Simulation summary

With r2SCAN meta-GGA, we obtain for Ca replacing Na (Ca<sub>Na</sub>) in Rb<sub>2</sub>Na<sub>2</sub>ThO<sub>4</sub> (space group C2/m, No. 12) (1 in every 6 substituted) a substitution energy of -1.2 eV.
With r2SCAN meta-GGA, we obtain for neutral antisite Ti on the P sublattice (Ti<sub>P</sub>) in ScTiP (space group P4/nmm, No. 129) (48-atom host supercell, chemical potentials taken from the elemental phases) a defect formation enthalpy ΔH<sub>f</sub> of 5.9 eV.
Calculations on Hf2RuRh (space group P4/mmm) with BLYP yield a bulk modulus of 176 GPa.
Calculations on CaBiO<sub>2</sub>Cl (space group P2<sub>1</sub>/m, No. 11) with r2SCAN meta-GGA yield a volume of 20 Å3/atom.
Calculations on GaAl<sub>2</sub>PAs<sub>2</sub>(001) surface (space group Immm, No. 71) (5.7-Å-thick slab) with v2-sregTM yield a work function φ of 4.8 eV.
Calculations on Cd substituting for Mg in MgC2 (space group P42/mnm) (1 in 16) with rVV10 (remark: doubtful: it includes the strain energy of another functional's geometry) yield a substitution energy of 2.2 eV.
With MS-PBEl, we obtain for SnGe<sub>4</sub>Se<sub>2</sub>Te<sub>3</sub>(11-20) surface (space group R3m, No. 160) (8.3-Å-thick slab) a CBM depth below vacuum of 4.0 eV.
With DFT-LDA, we obtain for a neutral N monovacancy (V<sub>N</sub>) (next to 2 Ti and 4 Zr) in ZrTi<sub>2</sub>N<sub>3</sub> (space group I4/mmm, No. 139) (30-site supercell) a density of electronic states g(E) within roughly 0.4 eV on either side of the Fermi level of 0.428 states/eV per atom.
Calculations on a (0001) film of Co3Pd (about 8 Å thick, with Ni for the outermost Pd) with DFT (PBEsol) yield a calculated band gap E<sub>g</sub> of 0.0 eV.
Calculations on a neutral Al vacancy (next to 4 Al, 4 Cu and 4 Mn) in Mn3CuAl4 (space group P4/mmm) (32-atom cell) with PBEsol+DMFT yield a largest persistent d-electron local moment in the paramagnet of 2.759 μB and a largest instantaneous d-electron local moment of 3.098 μB.
Calculations on a neutral Al interstitial in SrMgAl3 (space group I-4m2) (45-atom cell) with r2SCAN meta-GGA yield a density of electronic states g(E) within roughly 0.4 eV on either side of the Fermi level of 0.294 states/eV per atom.
Calculations on LaIrAl(10-10) surface (space group P-62m, No. 189) (6.1-Å-thick slab) with r2SCAN meta-GGA yield a surface energy γ of 1.1 J m-2.
Calculations on LaIrPdGa<sub>2</sub>(100) surface (space group P4/nmm, No. 129) (8.5-Å-thick slab) with DFT (PBEsol) yield a surface energy γ of 1.3 J m-2.
Calculations on neutral antisite Pb on the Se sublattice (Pb<sub>Se</sub>) (site 2 of 4) in Pb<sub>4</sub>SnSe<sub>4</sub>Te (space group Cm, No. 8) (30-atom host supercell, chemical potentials taken from the elemental phases) with r2SCAN meta-GGA yield a defect formation enthalpy ΔH<sub>f</sub> of 3.1 eV.
With HSE12s+SOC, we obtain for a film with its surfaces parallel to the (001) planes of AuBi (≈12-Å-thick layer) (remark: doubtful) a work function φ of 4.5 eV.
With DFT (PBEsol), we obtain for Mg<sub>2</sub>Ge<sub>2</sub>PSbAs<sub>2</sub> (space group C2, No. 5) an E<sub>f</sub> of -0.2 eV per atom.
With r²SCAN+SOC, we obtain for Pd<sub>6</sub>Sb<sub>2</sub>P(10-10) surface (space group P-62m, No. 189) (18.0-Å-thick slab) a density of electronic states g(E) within roughly 0.2 eV on either side of the Fermi level of 0.441 states/eV per atom.
With HISS, we obtain for a two-dimensional crystal of In<sub>2</sub>TeSe (space group Cm, No. 8) (4 ML) a calculated band gap E<sub>g</sub> of 1.6 eV.
Calculations on Ge replacing Ta (Ge<sub>Ta</sub>) in anti-CdI2-type tantalum hemicarbide (1 in every 18 substituted) with r2SCAN meta-GGA yield a substitution energy of 3.6 eV.
With r2SCAN meta-GGA, we obtain for Co2Pt7 (space group Fmmm) a net magnetization of 0.7 μB/atom.
With PET-OMat-S (machine-learned potential), we obtain for TiVWFe9 (space group R3m) a bulk modulus of 135 GPa.
With HISS+SOC, we obtain for TlCuZrSe<sub>3</sub>(110) surface (space group Cmcm, No. 63) (3.7-Å-thick slab) (remark: doubtful: it includes the strain energy of another functional's geometry) a surface energy γ of 0.7 J m-2.
Calculations on a neutral Sn monovacancy (V<sub>Sn</sub>) in Y<sub>5</sub>Ga<sub>2</sub>Sn (space group Fmmm, No. 69) (32-site supercell) with r²SCAN+SOC yield a density of electronic states g(E) within roughly 0.4 eV on either side of the Fermi level of 0.964 states/eV per atom.
Calculations on Au<sub>3</sub>In<sub>4</sub>Sb<sub>2</sub> (space group P3m1, No. 156) with r²SCAN+rVV10 (remark: doubtful) yield a density of electronic states g(E) within roughly 0.4 eV on either side of the Fermi level of 0.319 states/eV per atom.